Computed values

Crystal  Space group  Case  Method  Remark  Result
ordered Mg0.375Zn0.625S0.625Se0.375  P3m1  As atom occupying a Se lattice site (site 3 of 3), 1-in-12 replacement  hybrid DFT (HSE06)  doubtful  total magnetization of the cell 0.000 Bohr magnetons; maximum local spin moment 0.000 Bohr magnetons
L21 MgNi2Sb(110) surface  -  8.6 Å thick film  MACE-MPA-0 (machine-learned potential)  -  surface formation energy 0.69 J/m^2
YZnGa3  I4mm  -  PET-OMAD-S (machine-learned potential)  without LO-TO splitting  highest optical phonon frequency at Γ 267 1/cm
MnFeB2(010) surface  Amm2  5.8 Å thick film  DFT (r2SCAN)  -  mean nearest-neighbor separation 1.942 Å; vertical distance between the film's topmost and bottommost nuclei 4.460 Å; shortest interatomic contact 1.719 Å